Within HSE06, PbCd7S8 [Amm2, #38] is found to have a calculated max. energy gap near E_F of 1.418 eV and a calculated HOMO-LUMO gap of 1.418 eV.